Simulation summary

Crystal, Symmetry, Theory, Result
CrV2O6, No. 5, r2SCAN+U, closest V–O contact distance 1.67 Å; closest Cr–O contact distance 1.94 Å
Mg3Hf2In3, No. 47, r²SCAN, closest Hf–In contact distance 3.05 Å; shortest Mg–Mg bond length 3.05 Å; closest Mg–In contact distance 3.07 Å
KNaBi2Ti4O12, No. 38, r²SCAN, closest Ti–O contact distance 1.73 Å; closest Bi–O contact distance 2.23 Å; closest Na–O contact distance 2.43 Å; closest K–O contact distance 2.67 Å
Ca2Rh3Al9, No. 15, r²SCAN, closest Rh–Al contact distance 2.55 Å; closest Ca–Al contact distance 3.06 Å
La2CoGaSn, No. 123, r²SCAN, closest Co–Ga contact distance 2.32 Å; closest La–Co contact distance 2.62 Å; closest La–Sn contact distance 3.50 Å
Sr2InS4, No. 2, r2SCAN+rVV10, shortest S–S bond length 2.11 Å; closest In–S contact distance 2.39 Å; closest Sr–S contact distance 2.92 Å
LiAcOTe, No. 129, r²SCAN, closest Ac–O contact distance 2.49 Å; closest Li–Te contact distance 2.77 Å
C14H12CdN4O5S2, No. 15, r2SCAN+rVV10, closest O–H contact distance 0.97 Å; closest C–H contact distance 1.08 Å; closest C–N contact distance 1.17 Å; closest C–O contact distance 1.24 Å; shortest C–C bond length 1.38 Å; closest C–S contact distance 1.63 Å